CaBa2TeO6 (space group No. 225); Boltzmann equation in r²SCAN; proportion of κ_L due to wave-like phonon tunnelling at room temperature (Boltzmann equation, r2SCAN) 6.41 %; ratio of maximum to minimum directional lattice thermal conductivity at room temperature from the Boltzmann transport equation with the r2SCAN functional 1.00; lowest principal lattice thermal conductivity at room temperature from the phonon Boltzmann equation with r2SCAN force constants 3.29 W/m-K; average phonon broadening relative to mode frequency at room temperature from the BTE with the r2SCAN functional 2.68 %; r²SCAN-calculated mean κ_ph at room temperature 3.3 W/m-K
SnCdAsP (space group No. 24); Boltzmann equation in r²SCAN; proportion of κ_L due to wave-like phonon tunnelling at room temperature (Boltzmann equation, r2SCAN) 0.51 %; ratio of maximum to minimum directional lattice thermal conductivity at room temperature from the Boltzmann transport equation with the r2SCAN functional 1.05; lowest principal lattice thermal conductivity at room temperature from the phonon Boltzmann equation with r2SCAN force constants 11.10 W/m-K; average phonon broadening relative to mode frequency at room temperature from the BTE with the r2SCAN functional 1.05 %; r²SCAN-calculated mean κ_ph at room temperature 11.31 W/m-K
lithium tantalum oxide (Li5TaO5) (space group No. 12); Boltzmann equation in r²SCAN; proportion of κ_L due to wave-like phonon tunnelling at room temperature (Boltzmann equation, r2SCAN) 12.62 %; ratio of maximum to minimum directional lattice thermal conductivity at room temperature from the Boltzmann transport equation with the r2SCAN functional 2.14; lowest principal lattice thermal conductivity at room temperature from the phonon Boltzmann equation with r2SCAN force constants 3.66 W/m-K; average phonon broadening relative to mode frequency at room temperature from the BTE with the r2SCAN functional 4.67 %; r²SCAN-calculated mean κ_ph at room temperature 5.11 W/m-K
Ta2RuO7F (space group No. 65); Boltzmann equation in r²SCAN; proportion of κ_L due to wave-like phonon tunnelling at room temperature (Boltzmann equation, r2SCAN) 4.24 %; mean relative phonon linewidth at room temperature (r2SCAN) 2.2 %
Sc4Hf3O12 (space group P-1); Boltzmann equation in r²SCAN; proportion of κ_L due to wave-like phonon tunnelling at room temperature (Boltzmann equation, r2SCAN) 26.53 %; ratio of maximum to minimum directional lattice thermal conductivity at room temperature from the Boltzmann transport equation with the r2SCAN functional 1.36; lowest principal lattice thermal conductivity at room temperature from the phonon Boltzmann equation with r2SCAN force constants 2.46 W/m-K; average phonon broadening relative to mode frequency at room temperature from the BTE with the r2SCAN functional 3.23 %; r²SCAN-calculated mean κ_ph at room temperature 2.87 W/m-K
Ca2PF (space group Pmmn); Boltzmann equation in r²SCAN; proportion of κ_L due to wave-like phonon tunnelling at room temperature (Boltzmann equation, r2SCAN) 4.20 %; ratio of maximum to minimum directional lattice thermal conductivity at room temperature from the Boltzmann transport equation with the r2SCAN functional 1.51; lowest principal lattice thermal conductivity at room temperature from the phonon Boltzmann equation with r2SCAN force constants 5.34 W/m-K; average phonon broadening relative to mode frequency at room temperature from the BTE with the r2SCAN functional 1.54 %; r²SCAN-calculated mean κ_ph at room temperature 6.7 W/m-K
ordered ZnSe0.2S0.8 (space group No. 119); Boltzmann equation in r²SCAN; proportion of κ_L due to wave-like phonon tunnelling at room temperature (Boltzmann equation, r2SCAN) 1.06 %; ratio of maximum to minimum directional lattice thermal conductivity at room temperature from the Boltzmann transport equation with the r2SCAN functional 1.33; lowest principal lattice thermal conductivity at room temperature from the phonon Boltzmann equation with r2SCAN force constants 14.87 W/m-K; average phonon broadening relative to mode frequency at room temperature from the BTE with the r2SCAN functional 1.63 %; r2SCAN BTE lattice thermal conductivity at room temperature, averaged over x, y and z 18.12 W/m-K
Sr6ScAl(BO3)6 (space group R-3); Boltzmann equation in r²SCAN; proportion of κ_L due to wave-like phonon tunnelling at room temperature (Boltzmann equation, r2SCAN) 14.01 %; ratio of maximum to minimum directional lattice thermal conductivity at room temperature from the Boltzmann transport equation with the r2SCAN functional 1.32; lowest principal lattice thermal conductivity at room temperature from the phonon Boltzmann equation with r2SCAN force constants 2.63 W/m-K; average phonon broadening relative to mode frequency at room temperature from the BTE with the r2SCAN functional 1.99 %; r²SCAN-calculated mean κ_ph at room temperature 2.91 W/m-K
La2SiO5 (space group No. 14); Boltzmann equation in r²SCAN; proportion of κ_L due to wave-like phonon tunnelling at room temperature (Boltzmann equation, r2SCAN) 15.45 %; ratio of maximum to minimum directional lattice thermal conductivity at room temperature from the Boltzmann transport equation with the r2SCAN functional 1.37; lowest principal lattice thermal conductivity at room temperature from the phonon Boltzmann equation with r2SCAN force constants 2.65 W/m-K; average phonon broadening relative to mode frequency at room temperature from the BTE with the r2SCAN functional 2.59 %; r²SCAN-calculated mean κ_ph at room temperature 3.1 W/m-K
MgLi2GeTe4 (space group No. 82); Boltzmann equation in r²SCAN+rVV10; proportion of κ_L due to wave-like phonon tunnelling at room temperature (Boltzmann equation, r2SCAN) 2.39 %; ratio of maximum to minimum directional lattice thermal conductivity at room temperature from the Boltzmann transport equation with the r2SCAN functional 1.11; lowest principal lattice thermal conductivity at room temperature from the phonon Boltzmann equation with r2SCAN force constants 2.72 W/m-K; average phonon broadening relative to mode frequency at room temperature from the BTE with the r2SCAN functional 2.01 %; r2SCAN BTE lattice thermal conductivity at room temperature, averaged over x, y and z 2.82 W/m-K
CsTe2O6 (space group No. 166); Boltzmann equation in r²SCAN; proportion of κ_L due to wave-like phonon tunnelling at room temperature (Boltzmann equation, r2SCAN) 15.35 %; maximum-to-minimum directional phonon thermal conductivity ratio at room temperature from the r²SCAN functional 1.04; lowest directional κ_L at room temperature (r2SCAN) 2.45 W/m-K; mean relative phonon linewidth at room temperature (r2SCAN) 2.4 %; r2SCAN BTE lattice thermal conductivity at room temperature, averaged over x, y and z 2.48 W/m-K
ordered Mg0.8Zn0.2S (space group No. 160); Boltzmann equation in r²SCAN+rVV10; proportion of κ_L due to wave-like phonon tunnelling at room temperature (Boltzmann equation, r2SCAN) 1.38 %; ratio of maximum to minimum directional lattice thermal conductivity at room temperature from the Boltzmann transport equation with the r2SCAN functional 1.91; lowest principal lattice thermal conductivity at room temperature from the phonon Boltzmann equation with r2SCAN force constants 10.64 W/m-K; average phonon broadening relative to mode frequency at room temperature from the BTE with the r2SCAN functional 0.92 %; r2SCAN BTE lattice thermal conductivity at room temperature, averaged over x, y and z 17.08 W/m-K; direction-averaged lattice thermal conductivity κ_L for 20 nm grains at room temperature from dispersion-corrected r2SCAN 5.21 W/m-K
Y4In2O (space group P21/m); Boltzmann equation in r²SCAN; proportion of κ_L due to wave-like phonon tunnelling at room temperature (Boltzmann equation, r2SCAN) 6.47 %; mean relative phonon linewidth at room temperature (r2SCAN) 1.9 %
zirconium selenide (ZrSe2) (space group No. 164); Boltzmann equation in r²SCAN+rVV10; proportion of κ_L due to wave-like phonon tunnelling at room temperature (Boltzmann equation, r2SCAN) 1.00 %; ratio of maximum to minimum directional lattice thermal conductivity at room temperature from the Boltzmann transport equation with the r2SCAN functional 4.97; lowest principal lattice thermal conductivity at room temperature from the phonon Boltzmann equation with r2SCAN force constants 2.21 W/m-K; average phonon broadening relative to mode frequency at room temperature from the BTE with the r2SCAN functional 1.80 %; r2SCAN BTE lattice thermal conductivity at room temperature, averaged over x, y and z 8.06 W/m-K
cerium thorium oxide (CeTh3O8) (space group No. 166); Boltzmann equation in r²SCAN; proportion of κ_L due to wave-like phonon tunnelling at room temperature (Boltzmann equation, r2SCAN) 8.65 %; ratio of maximum to minimum directional lattice thermal conductivity at room temperature from the Boltzmann transport equation with the r2SCAN functional 1.12; lowest principal lattice thermal conductivity at room temperature from the phonon Boltzmann equation with r2SCAN force constants 9.32 W/m-K; average phonon broadening relative to mode frequency at room temperature from the BTE with the r2SCAN functional 2.17 %; r²SCAN-calculated mean κ_ph at room temperature 10.08 W/m-K
Al2GeSe (space group No. 122); Boltzmann equation in r²SCAN; proportion of κ_L due to wave-like phonon tunnelling at room temperature (Boltzmann equation, r2SCAN) 1.10 %; ratio of maximum to minimum directional lattice thermal conductivity at room temperature from the Boltzmann transport equation with the r2SCAN functional 1.06; lowest principal lattice thermal conductivity at room temperature from the phonon Boltzmann equation with r2SCAN force constants 21.74 W/m-K; mean relative phonon linewidth at room temperature (r2SCAN) 0.8 %; r²SCAN-calculated mean κ_ph at room temperature 22.6 W/m-K